Calculated properties

We ran DFT (LDA) on MgAs$_2$ (I4$_1$22, tetragonal) and found that its orientationally averaged effective hole mass (harmonic average) is 0.239 m0, its G$_{VRH}$ is 17.84 GPa, its VRH Young's modulus is 47.15 GPa, its C$_{11}$ is 50.07 GPa and its C$_{12}$ is 39.76 GPa.